DFT results

the reaction CH3OH* → CH3O* + H* on Ru(0001) precovered with 11.8 F per nm², 1.02 nm² cell
functional: harmonic transition-state theory on rev-vdW-DF2
remark: this method missed its lab check on clean surfaces' barriers; the barrier may be too high, as the path starts above the reactants' lowest state
log10 k_f(200 °C) in s⁻¹: -5.9
log10 k_f(300 °C) in s⁻¹: -2.5
log10 k_f(400 °C) in s⁻¹: 0.0
log10 of the site-normalized backward rate constant in s⁻¹ at unit coverages, 300 °C: 4.7
log10(s_r) at 300 °C, with s_r the reactive sticking coefficient without blocking by the layer: -7.6